First-principles data

Task: estimate the DFT (LDA) result for BaSr2TiSn2O9 (P3m1, No. 156).
Answer: calculated energy band gap 2.87 eV

Q: What does DFT (PBEsol) give for the Sr-Pd-In compound SrPd2In (P6_3/mmc, No. 194)?
A: The calculated energy band gap is 0.00 eV.

Task: estimate the DFT (PBEsol) result for In4AsSb3 (I-42m).
Answer: average volume per atom 32.9 Å³ per atom

Task: estimate the EV93 result for PbZnTe2 (lead zinc telluride) (P-4m2, No. 115).
Answer: hole conductivity effective mass (directional harmonic mean) 0.566 m₀